At the AM05 level, Ni$_2$Ag$_3$ (R-3m, No. 166) (fixed Pt$_2$Ag$_3$ cell) shows a magnetic moment per atom of 0.1 μB/atom.